DFT results

a (111) superlattice of rock-salt MgO and ZnO, 2 and 2 cation planes in turn, stress-free | LDA (remark: not checked against measurements) | total energy referenced to 0.5 NaCl-type MgO plus 0.5 wurtzite-type ZnO: 105.5 meV per formula unit